Calculated properties

Ca3TiAl2O9 (P-3m1) / TPSS (remark: doubtful: it includes the strain energy of another functional's geometry) / ΔHf -2.88 eV per atom
Co7Na4O16 (P2_1, no. 4) / r2SCAN meta-GGA / ΔHf -1.25 eV per atom
MoTa4 (R-3m, no. 166) / HSE06 hybrid DFT / ΔHf -0.10 eV per atom
Ag2SnWO6 (R3) / r2SCAN+rVV10 (remark: doubtful: it includes the strain energy of another functional's geometry) / ΔHf -1.50 eV per atom
ZrSn2S4Se2 (C2/m, no. 12) / r2SCAN+D3(BJ) / ΔHf -0.89 eV per atom
Sc4Pd3Au (Pm) / r2SCAN+D3(BJ)-ATM / ΔHf -0.90 eV per atom
MgZnGeO4 (Cm) / MACE-MPA-0+D3(BJ) (machine-learned potential) / ΔHf -2.03 eV per atom
Nb3Se (Pm-3n, no. 223) / GGA-PBEsol / ΔHf -0.26 eV per atom
IrNaCs2O6 (Fm-3m, no. 225) / MACE-MPA-0 (machine-learned potential) / ΔHf -1.17 eV per atom
MgRb2H4 (I4/mmm, no. 139) / SevenNet-0 (machine-learned potential) / ΔHf -0.28 eV per atom
BiCeTe (P4/nmm, no. 129) / PET-OMat-S (machine-learned potential) / ΔHf -1.05 eV per atom
RhCoNi2Al4 (Amm2) / HSE06 hybrid DFT (remark: doubtful: it includes the strain energy of another functional's geometry) / ΔHf -0.85 eV per atom
Hg3PbTe4 (Amm2, no. 38) / MS1 / ΔHf -0.18 eV per atom
cubic perovskite samarium nickelate, started as P4/mmm / GGA-PBEsol (remark: doubtful: the cell's symmetry or starting geometry may have kept it from a lower structure) / ΔHf -2.04 eV per atom
BiPd6Ta (P4/mmm, no. 123) / rev-vdW-DF2 / ΔHf -0.29 eV per atom
C6H7ClO3 (P1, no. 1) / rVV10 / ΔHf -0.30 eV per atom
NbIr2Al5 (I4/mmm) / revTPSS (remark: doubtful: it includes the strain energy of another functional's geometry) / ΔHf -0.65 eV per atom
Cs2CdSnTeSe3 (Cm) / GGA-PBEsol / ΔHf -0.78 eV per atom
LuSi2 (I41/amd) / GGA-PBEsol / ΔHf -0.50 eV per atom
Sr2BaPBi (P4/mmm, no. 123) / PET-MAD-S 1.6 (machine-learned potential) / ΔHf -1.09 eV per atom
Ru4Cs2As3P (Amm2, no. 38) / WC (remark: doubtful: it includes the strain energy of another functional's geometry) / ΔHf -0.43 eV per atom
CdGdCsSe3 (Cmcm, no. 63) / PET-OMat-S (machine-learned potential) / ΔHf -1.39 eV per atom
pre-perovskite lead titanate / TPSS (remark: doubtful: it includes the strain energy of another functional's geometry) / ΔHf -2.35 eV per atom; vs expt.: PbTiO3 (P4mm): formation enthalpy -1195 kJ/mol (298 K)
Pb2Y (Cmcm, no. 63) / GGA-PBEsol / ΔHf -0.46 eV per atom; vs expt.: Pb2Y (phase not stated): formation enthalpy -111.7 kJ/mol, or -0.3859 eV/atom (direct isoperibol calorimetry)